Calculated properties

compound; space group; method; result
tetragonal Cs2PdH4; P4_2/mnm, tetragonal; r2SCAN+rVV10; "Cs-projected mean phonon frequency 53 cm-1; Pd-projected mean phonon frequency 106 cm-1; H-projected mean phonon frequency 997 cm-1"
triclinic PdB2S4O16; P-1, triclinic; r2SCAN+rVV10; "Pd-projected mean phonon frequency 188 cm-1; B-projected mean phonon frequency 819 cm-1; S-projected mean phonon frequency 681 cm-1; O-projected mean phonon frequency 554 cm-1"
orthorhombic PrCrO3; -; r2SCAN+U; "Pr-projected mean phonon frequency 138 cm-1; Cr-projected mean phonon frequency 328 cm-1; O-projected mean phonon frequency 429 cm-1"
rhombohedral MnTe6O13; R-3, rhombohedral; r2SCAN+U; "Mn-projected mean phonon frequency 188 cm-1; Te-projected mean phonon frequency 174 cm-1; O-projected mean phonon frequency 401 cm-1"